According to r2SCAN+D3(BJ)-ATM, the Bi_V defect (site 2 of 2) in monoclinic ordered MoVS₁.₅Se₂.₅ in Pm, #6 (1 in 4) has a mean density of states in a window of roughly ±0.4 eV centred on E_F of 0.366 states/eV per atom, a spin polarization ratio near the Fermi energy of -5.88 % and a maximum atom-resolved spin moment of 1.082 Bohr magnetons.
According to DFT-r2SCAN, the W_Hf defect in hexagonal HfIn₂Pt₄Sc in P6̄m2, #187 (1 in 4) has a mean density of states in a window of roughly ±0.4 eV centred on E_F of 0.473 states/eV per atom.
According to DFT-PBEsol, the v_Ga[0] defect (12-fold site) in monoclinic Ga₉La₃Mg₂ in C2/m, #12 (28-atom cell, from the pure elements) has a ΔE_f of 1.50 eV.
According to HSE12s, Fe5As in Cmmm has a calculated electronic band gap of 0.00 eV.
According to DFT-r2SCAN, orthorhombic AsCZr₃ in Cmcm, #63 has a cell parameter a of 3.519 Å, a b-axis length of 11.19 Å and a unit-cell parameter c of 8.779 Å.
At the r2SCAN+D3(BJ)-ATM level, the Pt_Ag[0] defect (site 2 of 7) in orthorhombic Ag₁₄PdPt in Amm2, #38 (32-atom cell) shows a mean density of states in a window of roughly ±0.4 eV centred on E_F of 0.293 states/eV per atom.
According to DFT-PBEsol, the Zr_Ta defect in 2H-Se₂Ta (1 in 8) has a mean density of states in a window of roughly ±0.4 eV centred on E_F of 0.626 states/eV per atom.
At the DFT-PBEsol level, a (110)-oriented surface of tetragonal AlMnSi in I4mm, #107 (4.2 Å film) shows a maximum atom-resolved spin moment of 1.938 Bohr magnetons.